Ti3Nb3Ir2 [No. 155] was studied in r²SCAN, where its bulk resistivity at room temperature equals 33.5 μΩ cm. SrMg2Bi2 [No. 139] was studied in SevenNet-l3i5+D3(BJ) (machine-learned potential), where its mean atomic volume equals 30.5 Å^3/atom. NaAgHgGeSSe3 [P1] (+1% biaxial strain in the (010) plane) was studied in HSE (remark: without LO-TO splitting), where its highest-frequency Γ mode without LO–TO splitting equals 365 cm-1. Within PET-MAD-S 1.6 (machine-learned potential), PdGa [No. 221] (remark: without LO-TO splitting) is found to have a highest-frequency Γ mode without LO–TO splitting of 154 cm-1.